Computed values

1. amorphous In-Ga-Zn-O (In:Ga:Zn = 3:1:2), In atom (with a share of the trapped electrons; neighbours O at 2.14, 2.18, 2.22, 2.23 and 2.40 Å; nearest metal Ga at 3.06 Å; 1.94 Å from the defect) at an O vacancy (charge 0; the missing O was bonded to 2 In, 1 Ga and 1 Zn; nearest metals Ga at 1.5 Å, In at 1.9 Å, Zn at 2.0 Å, In at 2.6 Å and Ga at 3.0 Å): DFT-r2SCAN (remark: a learned potential made the glass) gain of s electrons in the atom's sphere (relative to the same atom without the defect) 0.05